When Sc6PdIn3 (P21/m) is calculated with r2SCAN meta-GGA, the states at the Fermi level per eV per atom of its element (Sc 3d) is 0.91, the states at the Fermi level per eV per atom of its element (Pd 4d) is 0.18, the states at the Fermi level per eV per atom of its element (In 5s) is 0.023 and the states at the Fermi level per eV per atom of its element (In 5p) is 0.32. We ran r2SCAN meta-GGA on Sn3Pt2Sc3 (P-62m) and found that its states at the Fermi level per eV per atom of its element (Sc 3d) is 0.54, its states at the Fermi level per eV per atom of its element (Pt 5d) is 0.18, its states at the Fermi level per eV per atom of its element (Sn 5s) is 0.052 and its states at the Fermi level per eV per atom of its element (Sn 5p) is 0.29. We ran r2SCAN meta-GGA on Ca2NiRhSi2 (P-4m2) and found that its states at the Fermi level per eV per atom of its element (Ca 3d) is 0.48, its states at the Fermi level per eV per atom of its element (Ni 3d) is 0.61, its states at the Fermi level per eV per atom of its element (Rh 4d) is 0.60 and its states at the Fermi level per eV per atom of its element (Si 3p) is 0.47. When Ru5W2TiB2 (P4/mbm) is calculated with r2SCAN meta-GGA, the states at the Fermi level per eV per atom of its element (Ti 3d) is 0.11, the states at the Fermi level per eV per atom of its element (W 5d) is 0.90, the states at the Fermi level per eV per atom of its element (Ru 4d) is 0.26 and the states at the Fermi level per eV per atom of its element (B 2p) is 0.019. We ran r2SCAN meta-GGA on MgScLa2 (P4mm) and found that its states at the Fermi level per eV per atom of its element (La 5d) is 0.97, its states at the Fermi level per eV per atom of its element (La 4f) is 0.11 and its states at the Fermi level per eV per atom of its element (Sc 3d) is 1.07. We ran r2SCAN meta-GGA on BiPd2Mg (Fm-3m) and found that its states at the Fermi level per eV per atom of its element (Pd 4d) is 0.19, its states at the Fermi level per eV per atom of its element (Bi 6s) is 0.087 and its states at the Fermi level per eV per atom of its element (Bi 6p) is 0.47. We ran r2SCAN meta-GGA on CuMnLa2As2O2 (P-4m2) and found that its states at the Fermi level per eV per atom of its element (O 2p) is 0.022. When PdRh3Sc4 (P4/mmm) is calculated with r2SCAN meta-GGA, the states at the Fermi level per eV per atom of its element (Sc 3d) is 0.34, the states at the Fermi level per eV per atom of its element (Rh 4d) is 0.27 and the states at the Fermi level per eV per atom of its element (Pd 4d) is 0.21. When Cu3Ba2Ge5 (Ibam) is calculated with r2SCAN meta-GGA, the states at the Fermi level per eV per atom of its element (Ba 5d) is 0.28, the states at the Fermi level per eV per atom of its element (Cu 3d) is 0.11, the states at the Fermi level per eV per atom of its element (Ge 4s) is 0.042 and the states at the Fermi level per eV per atom of its element (Ge 4p) is 0.34. We ran r2SCAN meta-GGA on FeLaN3 (P-1) and found that its states at the Fermi level per eV per atom of its element (La 5d) is 0.027, its states at the Fermi level per eV per atom of its element (La 4f) is 0.020, its states at the Fermi level per eV per atom of its element (Fe 3d) is 0.13 and its states at the Fermi level per eV per atom of its element (N 2p) is 0.059. When AgCs2I (Cmcm) is calculated with r2SCAN+rVV10, the states at the Fermi level per eV per atom of its element (Ag 4d) is 0.003 and the states at the Fermi level per eV per atom of its element (I 5p) is 0.009. We ran r2SCAN+rVV10 on Zr5Te8 (C2/m) and found that its states at the Fermi level per eV per atom of its element (Zr 4d) is 0.93, its states at the Fermi level per eV per atom of its element (Te 5s) is 0.005 and its states at the Fermi level per eV per atom of its element (Te 5p) is 0.095.